Calculations on the reaction Mo(CO)6 → Mo(CO)5* + CO* at a full inhibitor layer of methanethiol (bound by MeSH → CH3S* + ½ H2; 7.8 per nm²), less one molecule per cell, on clean Mo(110) surface (1.54 nm² cell) with r²SCAN+rVV10 (remark: not checked against measurements; other bonds change too; the inhibitors move aside, over an unknown barrier) yield an energy of the adsorbed products relative to the separated reactants of -0.49 eV.

With r²SCAN, we obtain for Cu on Zr's site in Pb2ZrTiO6 in R3m (remark: this charge state isn't settled) a shortest Cu–O bond length, q = -3 of 1.81 Å and a copper displacement from the lattice site in the -3 charge state of 1.09 Å.

With HSE, we obtain for a Si dangling bond (backed by two Si and one O) near the interface of SiO2 on Si(001) (model 3) (0.7 Å into the Si from interface 2, total charge 0, reaction: Si• + H2O → Si-OH + H) (remark: one path at one site in one model; the released atom ends up bonded, not free; an end point may not be fully relaxed; more than one step, with one saddle converged; not checked against measurements) an Ea,fwd of 0.04 eV.

Calculations on the 180° domain wall on (10-10) in wurtzite AlN (the zigzag inversion boundary IDB*, at -3% biaxial strain across the polar axis) with r²SCAN+rVV10 (remark: this method missed its lab check) yield a lattice expansion perpendicular to the wall plane of 2 pm.

Calculations on the gas-phase dissociative electron attachment e⁻ + ZrMeCl → ZrCl + CH3⁻ with B2GP-PLYP-D3(BJ)//ωB97X-D3(BJ) (remark: not checked against measurements; a ground state's spin is unsure) yield an Eth (thermochemical, 0 K) of 3.18 eV.

Calculations on Si–N bond cleavage by OH⁻ at Si(OH)2-NH in the Si(OH)2NH(SiH2NH)3 ring (silicon nitride cluster model) in aqueous solution (3 further explicit waters, etchant at 1 mol/L, associative path) with PBE0-D3(BJ)/SMD//B3LYP-D4 (remark: this method missed its lab check; the change with temperature is unreliable; ωB97M-V's Si-N barriers are far below those from measured etch rates) yield a log10 of the Eyring rate constant per bond (s⁻¹) at 80 °C and 1 M etchant of 1.9.

Calculations on an O atom (bonded to 1 In, 2 Ga and 1 Zn; 2.79 Å from the defect) at an O vacancy holding two H (charge +2; as one H on metal and a hydroxyl; the missing O was bonded to 3 Ga; nearest metals Ga at 1.6 Å, Ga at 2.1 Å, Ga at 2.7 Å, Ga at 2.9 Å and In at 3.4 Å) in a-InGaZnO4 obtained at a quenching rate of 3 K ps⁻¹ with HSE06 on r²SCAN geometries (remark: such values missed their lab check; a learned potential made the glass; includes a lasting rearrangement of the glass; the sign means little, as η is near 1) yield a ¹⁷O quadrupole coupling C_Q (eQV_zz/h) of 3.06 MHz.

With ωB97M-V/SMD//B3LYP-D4, we obtain for Ga-O bond breaking by OH⁻(aq) in Ga2O3 modeled as a Ga(OH)F(H2O)-OGa(OH)2(H2O) cluster (3 further explicit waters, etchant at 1 mol/L, hydrolysis) (remark: this method missed its lab check; the metal has fewer neighbors than in many solids, so may react far more easily than its film; the metal may hold too few waters; ωB97M-V's barriers on metals are below measured ones; forms with a further bridge, which can be much lower, were left out) a gas-phase electronic term ΔE‡_gas of the Gibbs energy of activation at 25 °C of 18.0 kJ/mol, a continuum solvation contribution to the Gibbs energy of activation at 25 °C of 4.3 kJ/mol, a zero-point energy contribution to the Gibbs free energy of activation at 25 °C of -2.4 kJ/mol, a thermal enthalpy term in the activation free energy at 25 °C of -2.7 kJ/mol and an entropic contribution (−TΔS‡) to the Gibbs free energy of activation at 25 °C of 5.6 kJ/mol.

Calculations on the fragmentation of adsorbed CH3C(CH2)(CH3)N into CH3C(CH3)N and CH2 adspecies on Si-terminated TaSi2(10-12) with optB88-vdW//rev-vdW-DF2 (remark: not checked against measurements; the surface itself rearranges) yield a reaction energy with each species adsorbed separately of 0.39 eV.

Calculations on the electron-induced dipolar dissociation of gaseous GeH3(CF3) into H⁻ and GeH2(CF3)⁺ with r²SCAN-D4//ωB97X-D3(BJ) (remark: not checked against measurements) yield an Eth (thermochemical, 0 K) of 11.32 eV.

Calculations on an O atom (bonded to 2 In and 2 Zn; 2.93 Å from the defect) at an O vacancy holding two H (charge 0; as two H on metals; the missing O was bonded to 1 In and 3 Zn; nearest metals Zn at 2.1 Å, Zn at 2.1 Å, Zn at 2.3 Å, In at 2.3 Å and Zn at 3.2 Å) in amorphous In-Zn oxide (In:Zn = 1:3) with r²SCAN (remark: such values missed their lab check; a learned potential made the glass) yield a ¹⁷O quadrupole coupling C_Q (eQV_zz/h) of -1.06 MHz and a η (EFG) of 0.60.

With ωB97M-V//PBE0-D3(BJ), we obtain for the gas-phase reaction AlBr3(NH2Me) → AlBr3 + MeNH2 (remark: this method missed its lab check) a bond dissociation energy at 298 K (as an enthalpy) of 169.4 kJ/mol, a reaction free energy at 298 K and 1 bar of 123 kJ/mol, a reaction free energy at 500 K and 1 bar of 89 kJ/mol and a reaction free energy at 700 K and 1 bar of 56 kJ/mol.